DFT results

According to r2SCAN+rVV10, the Ru(0001) surface carrying 7.9 adsorbed nitrogen atoms per nm², with no termination before adsorption (A = 0.76 nm² per surface cell) (remark: from a provisional projection) has an average back-bond ICOHP to Ru before surface modification (bonds that stay intact, surface Ru that receives 1 added N) of -1.57 eV and a mean ICOHP per intact Ru–Ru back bond in the modified surface, surface Ru carrying 1 added N of -1.40 eV.

At the r2SCAN+rVV10 level, O-covered RuAl(110) at a coverage of 8.0 O atoms/nm², starting from the clean surface (A = 1.00 nm² per surface cell) (remark: a rebuilt layer, which a real surface needn't reach; from a provisional projection; r2SCAN+rVV10's magnetism here may be an artefact) shows a mean pre-modification ICOHP of the unbroken back bonds to Ru for a lifted surface Al atom that binds 3 added O of -2.08 eV and a bond-averaged ICOHP after modification between a lifted surface Al bound to 3 added O and the Ru neighbours to which it is still back-bonded of -1.43 eV.